Relaxed structures from a DFT study of interstitial Ga at the 90° Shockley partial in Si (Fd-3m)

They can include metastable forms and reference structures, such as a clean host or a free molecule. Learned potentials proposed many of the starting structures, and made any amorphous part.

The defect in the dipole's cell (GaSi576, net moment 1 μB), relaxed in r2SCAN:
577
Lattice="18.8602 -18.9094 0.0129 21.0645 18.9094 -0.0214 0 0 15.3992" pbc="T T T"
Si 19.645 -16.15 0.016
Si 21.832 -15.347 0.017
Si 15.073 -12.998 0.012
Si 21.739 -12.99 0.012
Si 17.293 -12.206 0.015
Si 23.924 -12.159 0.011
Si 10.556 -9.851 0.014
Si 17.255 -9.843 0.011
Si 23.896 -9.817 0.008
Si 19.478 -9.061 0.011
Si 19.5 -6.704 0.012
Si 26.121 -6.694 0.001
Si 8.262 -5.879 0.008
Si 15.066 -5.896 0.005
Si 21.723 -5.919 0.01
Si 28.338 -5.93 0.024
Si 21.808 -3.567 0.013
Si 28.386 -3.582 0.037
Si 15.163 -3.531 0.005
Si 3.684 -2.756 0.018
Si 17.432 -2.758 0.006
Si 24.033 -2.79 0.009
Si 17.73 -0.41 0.015
Si 1.089 0.397 0.027
Si 19.962 0.397 -0.001
Si 20.26 2.744 0.01
Si 34.027 2.703 0.01
Si 7.343 2.794 0
Si 13.748 2.895 0.017
Si 22.506 3.546 0.01
Si 29.315 3.486 0.046
Si 36.234 3.547 0.001
Si 15.958 3.603 0.009
Si 16.021 5.939 0.011
Si 22.623 5.903 0.007
Si 29.373 5.888 0.019
Si 18.233 6.707 0.005
Si 24.864 6.683 0.008
Si 31.625 6.662 -0.003
Si 24.898 9.049 0.004
Si 11.644 9.065 -0.009
Si 18.254 9.053 0.005
Si 13.851 9.825 0.025
Si 20.461 9.847 -0.001
Si 27.131 9.834 0.013
Si 20.427 12.203 -0.005
Si 27.107 12.209 0
Si 16.027 12.93 -0.012
Si 22.635 12.995 -0.006
Si 22.541 15.353 -0.009
Si 18.113 16.13 -0.013
Si 30.606 -2.853 0.148
Si 3.354 -0.397 0.079
Si 7.634 0.431 0.07
Si 13.828 12.159 0.056
Si 13.35 0.613 0.263
Si 31.215 -0.627 0.667
Si 11.137 0.619 1.255
Si 33.404 -0.615 1.682
Si 11.719 -3.423 1.805
Si 10.582 2.871 1.76
Si 16.33 -16.148 1.94
Si 18.529 -15.346 1.942
Si 18.423 -12.99 1.937
Si 25.026 -12.956 1.922
Si 13.9 -12.253 1.936
Si 20.63 -12.2 1.936
Si 13.891 -9.861 1.928
Si 20.591 -9.846 1.933
Si 27.185 -9.815 1.907
Si 16.129 -9.065 1.938
Si 29.404 -9.093 1.926
Si 9.433 -9.036 1.942
Si 22.799 -9.047 1.935
Si 29.398 -6.772 1.934
Si 16.158 -6.69 1.941
Si 22.819 -6.699 1.933
Si 9.437 -6.634 1.929
Si 18.401 -5.914 1.939
Si 25.034 -5.919 1.927
Si 11.686 -5.822 1.868
Si 18.499 -3.552 1.944
Si 25.11 -3.571 1.93
Si 4.838 -3.532 1.947
Si 33.761 -2.911 1.931
Si 20.743 -2.76 1.939
Si 14.053 -2.701 1.909
Si 27.552 -0.45 1.883
Si 20.993 -0.409 1.936
Si 23.239 0.399 1.909
Si 37.721 0.403 1.915
Si 23.601 2.738 1.929
Si 4.079 2.762 1.932
Si 16.97 2.753 1.939
Si 32.741 3.391 1.922
Si 19.196 3.544 1.938
Si 25.886 3.5 1.938
Si 6.23 3.611 1.904
Si 12.717 3.731 1.922
Si 32.726 5.807 1.918
Si 19.304 5.898 1.932
Si 25.991 5.876 1.922
Si 12.739 6.039 1.931
Si 14.955 6.738 1.936
Si 21.527 6.697 1.931
Si 8.344 6.771 1.862
Si 28.268 9.038 1.939
Si 14.957 9.066 1.945
Si 21.561 9.056 1.928
Si 17.158 9.843 1.93
Si 23.785 9.847 1.926
Si 17.123 12.185 1.928
Si 23.76 12.212 1.923
Si 19.314 12.985 1.922
Si 25.983 13.011 1.925
Si 19.218 15.336 1.914
Si 21.402 16.142 1.914
Si 21.091 18.501 1.924
Si 31.592 -6.008 2.018
Si 27.327 -2.805 1.955
Si 7.061 -2.703 1.955
Si 14.529 -0.374 2.01
Si 4.485 0.416 1.999
Si 16.744 0.4 1.964
Si 30.389 2.652 2.022
Si 28.249 6.644 1.964
Si 31.577 -3.68 2.089
Si 6.797 -0.336 2.105
Si 29.805 0.32 2.308
Si 11.236 -0.339 3.462
Si 34.279 0.344 3.692
Si 9.472 3.687 3.695
Si 26.086 -9.069 3.84
Si 12.775 -9.031 3.845
Si 12.789 -6.632 3.823
Si 10.66 -2.646 3.753
Si 24.275 -0.412 3.829
Si 36.585 -0.419 3.787
Si 1.11 0.405 3.845
Si 26.488 0.384 3.786
Si 33.989 2.707 3.826
Si 13.69 2.783 3.829
Si 36.214 3.533 3.832
Si 9.452 6.012 3.764
Si 24.878 6.686 3.847
Si 24.915 9.061 3.846
Si 20.418 12.192 3.848
Si 27.149 12.256 3.846
Si 22.624 12.985 3.846
Si 22.524 15.341 3.84
Si 18.114 16.142 3.838
Si 19.651 -16.147 3.867
Si 21.836 -15.342 3.869
Si 15.065 -13.011 3.856
Si 21.735 -12.992 3.861
Si 17.289 -12.215 3.86
Si 23.927 -12.193 3.857
Si 10.549 -9.869 3.861
Si 17.258 -9.852 3.858
Si 23.886 -9.851 3.856
Si 19.482 -9.064 3.858
Si 19.51 -6.705 3.857
Si 26.084 -6.741 3.852
Si 28.299 -6.038 3.854
Si 15.048 -5.872 3.864
Si 21.733 -5.91 3.857
Si 8.324 -5.801 3.863
Si 28.317 -3.73 3.865
Si 21.831 -3.557 3.856
Si 34.825 -3.62 3.884
Si 15.12 -3.496 3.872
Si 8.313 -3.386 3.853
Si 3.659 -2.765 3.863
Si 24.055 -2.765 3.852
Si 17.408 -2.746 3.871
Si 3.341 -0.405 3.869
Si 17.705 -0.397 3.932
Si 13.433 0.426 3.902
Si 19.965 0.395 3.892
Si 20.267 2.744 3.863
Si 26.982 2.704 3.88
Si 7.299 2.896 3.855
Si 22.515 3.543 3.856
Si 15.907 3.553 3.86
Si 29.361 5.822 3.909
Si 15.998 5.905 3.86
Si 22.632 5.904 3.852
Si 31.61 6.636 3.851
Si 18.215 6.685 3.855
Si 11.645 6.776 3.852
Si 18.243 9.035 3.852
Si 11.638 9.096 3.859
Si 13.857 9.817 3.876
Si 20.451 9.836 3.853
Si 27.152 9.865 3.856
Si 13.841 12.141 3.908
Si 16.023 12.949 3.862
Si 30.455 -2.872 4.021
Si 29.317 3.422 3.975
Si 7.709 0.606 4.121
Si 29.891 -0.628 4.546
Si 9.911 0.611 5.124
Si 27.677 -0.613 5.526
Si 10.449 2.855 5.628
Si 11.709 -3.434 5.738
Si 33.418 -0.436 5.71
Si 37.709 0.395 5.706
Si 8.358 6.751 5.714
Si 21.113 18.509 5.742
Si 16.303 -16.156 5.783
Si 18.511 -15.357 5.789
Si 18.414 -12.999 5.788
Si 25.025 -12.942 5.796
Si 13.94 -12.208 5.781
Si 20.622 -12.208 5.787
Si 20.583 -9.854 5.786
Si 13.912 -9.832 5.769
Si 27.192 -9.825 5.76
Si 16.146 -9.051 5.78
Si 22.791 -9.06 5.78
Si 29.397 -9.062 5.794
Si 9.431 -9.046 5.787
Si 16.174 -6.684 5.778
Si 22.807 -6.715 5.783
Si 29.391 -6.739 5.802
Si 9.435 -6.645 5.784
Si 31.598 -6.002 5.841
Si 18.416 -5.91 5.782
Si 25.018 -5.943 5.777
Si 11.68 -5.831 5.762
Si 18.521 -3.552 5.782
Si 25.075 -3.608 5.781
Si 4.823 -3.55 5.779
Si 27.285 -2.896 5.771
Si 20.769 -2.755 5.783
Si 33.702 -2.799 5.78
Si 7.031 -2.706 5.769
Si 14.013 -2.696 5.82
Si 21.057 -0.408 5.795
Si 4.325 0.41 5.819
Si 23.294 0.402 5.781
Si 16.957 2.747 5.789
Si 23.601 2.75 5.784
Si 4.084 2.774 5.781
Si 19.191 3.538 5.784
Si 25.872 3.531 5.786
Si 32.857 3.509 5.782
Si 6.24 3.633 5.799
Si 12.662 3.586 5.755
Si 12.706 5.932 5.763
Si 19.302 5.896 5.78
Si 25.978 5.895 5.78
Si 32.784 5.882 5.772
Si 14.92 6.695 5.785
Si 21.529 6.688 5.778
Si 28.233 6.664 5.805
Si 14.939 9.035 5.798
Si 21.561 9.048 5.775
Si 28.263 9.05 5.784
Si 17.149 9.812 5.777
Si 23.786 9.835 5.773
Si 17.125 12.153 5.773
Si 23.756 12.199 5.767
Si 19.309 12.985 5.77
Si 25.975 12.996 5.769
Si 19.22 15.342 5.765
Si 21.408 16.145 5.765
Si 31.574 -3.679 5.893
Si 6.532 -0.371 5.88
Si 16.58 0.407 5.854
Si 30.634 2.677 5.883
Si 14.26 -0.335 5.951
Si 31.234 0.37 6.165
Si 9.817 -0.37 7.308
Si 26.763 0.337 7.548
Si 10.41 -2.679 7.595
Si 24.443 -0.412 7.648
Si 34.521 0.369 7.597
Si 9.468 3.679 7.587
Si 9.444 6.002 7.641
Si 19.646 -16.149 7.714
Si 21.833 -15.346 7.716
Si 15.072 -12.997 7.711
Si 21.74 -12.99 7.712
Si 17.293 -12.203 7.714
Si 23.924 -12.159 7.711
Si 10.55 -9.863 7.714
Si 17.258 -9.839 7.711
Si 23.896 -9.818 7.708
Si 12.784 -9.052 7.696
Si 19.483 -9.054 7.71
Si 26.103 -9.035 7.686
Si 12.812 -6.667 7.673
Si 19.511 -6.694 7.712
Si 26.12 -6.695 7.702
Si 8.262 -5.881 7.708
Si 15.065 -5.898 7.705
Si 21.738 -5.903 7.709
Si 28.333 -5.927 7.723
Si 28.375 -3.581 7.733
Si 34.809 -3.637 7.681
Si 8.188 -3.507 7.697
Si 15.164 -3.533 7.705
Si 21.84 -3.546 7.712
Si 3.685 -2.755 7.717
Si 17.435 -2.758 7.707
Si 24.074 -2.753 7.705
Si 17.738 -0.41 7.715
Si 36.73 -0.413 7.658
Si 1.094 0.398 7.726
Si 19.976 0.396 7.7
Si 20.266 2.744 7.709
Si 27.025 2.695 7.67
Si 34.017 2.704 7.708
Si 7.343 2.794 7.7
Si 13.746 2.895 7.717
Si 29.331 3.435 7.742
Si 22.514 3.543 7.71
Si 36.227 3.548 7.7
Si 15.956 3.604 7.709
Si 29.365 5.832 7.718
Si 16.02 5.94 7.71
Si 22.625 5.901 7.706
Si 31.61 6.646 7.696
Si 11.648 6.744 7.683
Si 18.232 6.707 7.705
Si 24.868 6.68 7.707
Si 24.899 9.046 7.703
Si 11.642 9.067 7.691
Si 18.254 9.052 7.704
Si 13.85 9.824 7.723
Si 20.461 9.847 7.699
Si 27.134 9.829 7.712
Si 20.427 12.202 7.695
Si 27.107 12.205 7.699
Si 16.021 12.937 7.686
Si 22.635 12.994 7.693
Si 22.543 15.353 7.69
Si 18.106 16.131 7.686
Si 3.357 -0.396 7.778
Si 7.634 0.431 7.769
Si 13.826 12.157 7.754
Si 30.592 -2.854 7.852
Si 13.345 0.613 7.963
Si 31.139 -0.612 8.347
Si 11.135 0.62 8.956
Si 33.342 -0.611 9.353
Si 11.719 -3.424 9.504
Si 10.581 2.871 9.46
Si 16.331 -16.147 9.635
Si 18.531 -15.345 9.64
Si 18.425 -12.989 9.635
Si 25.026 -12.956 9.622
Si 13.898 -12.255 9.635
Si 20.631 -12.197 9.635
Si 13.892 -9.862 9.627
Si 20.595 -9.842 9.632
Si 27.184 -9.815 9.607
Si 16.13 -9.063 9.637
Si 29.402 -9.09 9.627
Si 9.433 -9.039 9.64
Si 22.802 -9.041 9.634
Si 29.394 -6.769 9.635
Si 16.161 -6.688 9.64
Si 22.827 -6.691 9.633
Si 9.436 -6.635 9.628
Si 18.407 -5.91 9.637
Si 25.041 -5.907 9.628
Si 11.685 -5.823 9.567
Si 25.129 -3.555 9.632
Si 4.838 -3.532 9.646
Si 18.51 -3.547 9.642
Si 33.748 -2.901 9.624
Si 20.759 -2.753 9.634
Si 14.053 -2.702 9.607
Si 21.042 -0.403 9.619
Si 27.608 -0.424 9.593
Si 23.314 0.391 9.574
Si 37.725 0.403 9.603
Si 23.624 2.738 9.624
Si 4.08 2.762 9.632
Si 16.97 2.753 9.637
Si 32.735 3.387 9.625
Si 19.197 3.544 9.634
Si 25.915 3.497 9.617
Si 6.23 3.611 9.604
Si 12.715 3.732 9.622
Si 32.724 5.802 9.617
Si 19.304 5.898 9.631
Si 25.994 5.871 9.622
Si 12.738 6.039 9.631
Si 14.954 6.739 9.635
Si 21.528 6.695 9.63
Si 8.343 6.771 9.562
Si 28.271 9.031 9.636
Si 14.957 9.066 9.644
Si 21.562 9.055 9.626
Si 17.158 9.842 9.628
Si 23.786 9.846 9.625
Si 17.123 12.184 9.622
Si 23.76 12.211 9.622
Si 19.314 12.986 9.62
Si 25.983 13.011 9.623
Si 19.218 15.336 9.609
Si 21.402 16.142 9.611
Si 21.093 18.501 9.619
Si 31.591 -6.015 9.717
Si 27.346 -2.78 9.661
Si 7.061 -2.703 9.654
Si 14.527 -0.374 9.707
Si 4.486 0.416 9.698
Si 16.743 0.4 9.659
Si 30.386 2.649 9.726
Si 28.254 6.632 9.658
Si 31.574 -3.692 9.78
Si 6.798 -0.336 9.805
Si 29.812 0.344 10.001
Si 11.236 -0.339 11.162
Si 34.282 0.338 11.353
Si 9.471 3.687 11.395
Si 26.086 -9.064 11.54
Si 12.776 -9.03 11.544
Si 12.79 -6.631 11.522
Si 10.66 -2.646 11.452
Si 24.289 -0.408 11.538
Si 36.588 -0.418 11.472
Si 1.11 0.405 11.541
Si 26.504 0.389 11.481
Si 33.998 2.701 11.516
Si 13.69 2.784 11.528
Si 22.52 3.54 11.546
Si 36.22 3.531 11.53
Si 9.452 6.012 11.464
Si 31.612 6.639 11.55
Si 24.879 6.686 11.544
Si 18.243 9.035 11.549
Si 24.915 9.062 11.545
Si 20.418 12.192 11.546
Si 27.149 12.257 11.543
Si 22.625 12.985 11.544
Si 22.523 15.341 11.537
Si 18.117 16.142 11.532
Si 19.652 -16.146 11.565
Si 21.837 -15.341 11.568
Si 15.067 -13.012 11.554
Si 21.736 -12.991 11.56
Si 17.29 -12.215 11.558
Si 23.928 -12.192 11.557
Si 10.55 -9.867 11.561
Si 17.259 -9.851 11.557
Si 23.887 -9.848 11.555
Si 19.484 -9.062 11.557
Si 19.513 -6.703 11.557
Si 26.085 -6.736 11.553
Si 28.3 -6.03 11.558
Si 15.049 -5.871 11.562
Si 21.736 -5.906 11.556
Si 8.324 -5.801 11.562
Si 28.322 -3.719 11.57
Si 21.836 -3.553 11.556
Si 34.83 -3.625 11.566
Si 15.121 -3.496 11.569
Si 8.313 -3.386 11.552
Si 3.659 -2.766 11.562
Si 24.062 -2.759 11.553
Si 17.41 -2.746 11.566
Si 3.341 -0.405 11.567
Si 17.711 -0.397 11.62
Si 13.432 0.426 11.6
Si 19.975 0.394 11.568
Si 20.272 2.744 11.556
Si 26.988 2.711 11.58
Si 7.298 2.896 11.555
Si 15.907 3.553 11.558
Si 29.363 5.828 11.615
Si 15.998 5.905 11.559
Si 22.634 5.903 11.55
Si 18.215 6.685 11.554
Si 11.645 6.776 11.552
Si 11.638 9.096 11.558
Si 13.858 9.815 11.577
Si 20.451 9.836 11.551
Si 27.152 9.866 11.55
Si 13.843 12.138 11.606
Si 16.025 12.945 11.556
Si 30.466 -2.875 11.716
Si 29.324 3.43 11.674
Si 7.709 0.606 11.822
Si 29.932 -0.619 12.201
Si 9.911 0.611 12.824
Si 27.659 -0.598 13.246
Si 10.449 2.855 13.327
Si 11.71 -3.433 13.437
Si 33.498 -0.467 13.389
Si 37.708 0.394 13.398
Si 8.358 6.751 13.414
Si 21.112 18.509 13.439
Si 16.306 -16.157 13.482
Si 18.513 -15.357 13.489
Si 18.414 -12.999 13.487
Si 25.025 -12.942 13.495
Si 13.945 -12.206 13.48
Si 20.623 -12.208 13.486
Si 20.583 -9.853 13.485
Si 13.913 -9.831 13.468
Si 27.193 -9.825 13.459
Si 16.146 -9.051 13.479
Si 22.792 -9.058 13.479
Si 29.399 -9.062 13.494
Si 9.432 -9.042 13.486
Si 16.172 -6.685 13.476
Si 22.807 -6.712 13.483
Si 29.395 -6.739 13.501
Si 9.436 -6.642 13.483
Si 31.602 -6.004 13.54
Si 18.413 -5.912 13.48
Si 25.019 -5.937 13.479
Si 11.681 -5.829 13.461
Si 18.515 -3.555 13.479
Si 25.075 -3.599 13.486
Si 4.822 -3.55 13.478
Si 27.292 -2.89 13.484
Si 20.76 -2.759 13.479
Si 33.723 -2.826 13.475
Si 7.031 -2.706 13.468
Si 14.015 -2.695 13.518
Si 21.029 -0.41 13.485
Si 4.323 0.409 13.519
Si 16.584 0.406 13.546
Si 23.252 0.405 13.462
Si 16.958 2.747 13.486
Si 23.587 2.748 13.484
Si 4.083 2.774 13.48
Si 19.193 3.537 13.479
Si 25.853 3.537 13.471
Si 32.888 3.515 13.478
Si 6.239 3.633 13.499
Si 12.663 3.585 13.454
Si 12.707 5.931 13.462
Si 19.302 5.895 13.478
Si 25.977 5.901 13.482
Si 32.789 5.89 13.47
Si 14.921 6.695 13.485
Si 21.529 6.687 13.475
Si 28.229 6.681 13.501
Si 14.94 9.035 13.498
Si 21.561 9.048 13.474
Si 28.26 9.061 13.482
Si 17.15 9.811 13.475
Si 23.786 9.835 13.472
Si 17.126 12.152 13.469
Si 23.755 12.2 13.466
Si 19.31 12.984 13.469
Si 25.975 12.996 13.468
Si 19.221 15.341 13.462
Si 21.409 16.145 13.463
Si 31.584 -3.68 13.587
Si 6.531 -0.371 13.58
Si 14.263 -0.335 13.646
Si 30.656 2.7 13.578
Si 31.329 0.356 13.816
Si 9.818 -0.37 15.008
Ga 29.069 0.792 15.109
Si 10.411 -2.678 15.295
Si 26.535 0.314 15.271
Si 34.541 0.369 15.298
Si 9.468 3.679 15.287
Si 9.444 6.002 15.34
Si 12.788 -9.045 15.395
Si 26.104 -9.035 15.384
Si 12.814 -6.663 15.373
Si 34.82 -3.646 15.385
Si 8.188 -3.506 15.396
Si 24.272 -0.449 15.376
Si 36.746 -0.414 15.36
Si 26.968 2.713 15.376
Si 11.649 6.742 15.382
